Calculated properties

[r²SCAN] Fe6V11B2 (No. 65): volume = 12.0 Å³ per atom
[r2SCAN+rVV10] Cu2MnHfS4 (Pm): volume = 17.7 Å³ per atom
[r2SCAN+rVV10] ZrInAgTe4 (No. 1): formation energy = -0.54 eV per atom
[r2SCAN+U] VCuO2 (No. 12) (remark: the magnetic order is undecided): largest atomic moment = 1.52 μB, magnetisation = 0.00 T
[r2SCAN+rVV10] InGa3Se6 (P1): calculated least direct gap = 1.32 eV
[r2SCAN+U] Zr2NiO5 (No. 62): magnetic moment = 0.00 μB per atom
[r²SCAN] BaPdSc2O6 (I4/mmm): formation energy = -2.52 eV per atom
[r²SCAN] Sr5GeP2 (No. 14): formation energy = -1.03 eV per atom